According to r2SCAN on HSE06 geometries, a B dopant on a Mg site adjacent to a N dopant on an O site in rock-salt MgO (charge -1, spin 1/2, about Cs symmetry, nucleus: Mg with 5 O at 2.02 to 2.15 Å, 1 N at 2.09 Å and 1 B at 2.38 Å, 2.38 Å from the atom with the most spin) (remark: this charge is never the stable one; the isotropic part lacks core polarization) has an isotropic ²⁵Mg hyperfine coupling a of -5.83 MHz and an axial ²⁵Mg hyperfine coupling b (A∥ = a + 2b) of -0.13 MHz.